First-principles data

We ran r2SCAN ΔSCF on HSE06 geometries on a Zn atom (bonded to 5 O at 1.98 to 2.25 Å; 6.8 Å into the amorphous InGaZnO4 from the interface) in a stack of a-HfO<sub>2</sub>-coated a-InGaZnO<sub>4</sub> (remark: atoms' shifts narrowly missed their lab check; one small model of the interface) and found that its ΔE<sub>B</sub>(Zn 2p) referenced to the average line position inside the a-InGaZnO<sub>4</sub> layer is 0.01 eV.

We ran HISS on the Ge(001)/HfO<sub>2</sub> interface structure (interface 1, the upper (001) face of Ge against HfO2) (remark: one small model of the interface; the same calculation in HSE06 missed its lab check) and found that its valence-band offset between Ge and amorphous HfO<sub>2</sub>, positive when the Ge VBM is higher is 2.20 eV and its conduction band offset, E<sub>C</sub>(a-HfO<sub>2</sub>) − E<sub>C</sub>(Ge) is 3.22 eV.

When InMe3 adsorbed on amorphous HfO2 with 6.7 OH per nm² (coverage 0.84 per nm², intact) is calculated with ωB97M-V//r2SCAN+rVV10 (remark: not checked against measurements; one small patch, and a learned potential made the glass), the adsorbate binding energy E<sub>b</sub> (more negative = stronger binding) is -1.24 eV.

We ran RPBE//r2SCAN+rVV10 on the reaction H(g) + SiH3* → SiH2* + H2(g) (abstraction by a radical) at a surface C atom on 4H-SiC(000-1) slab with the remaining surface sites capped by H atoms (hydrogen attached to an adjacent carbon atom, in-plane cell area 0.98 nm²) (remark: r2SCAN+rVV10 missed its lab check on barriers; the saddle may be that of another motion) and found that its intrinsic activation energy (adsorbed state to transition state) is 0.02 eV, its energy of the activated complex with the isolated reactants taken as zero is 0.08 eV, its E<sub>a</sub>,rev (from adsorbed products) is 0.88 eV and its overall ΔE‡ including the desorption step (greatest rise from any state to any that follows it) is 0.08 eV.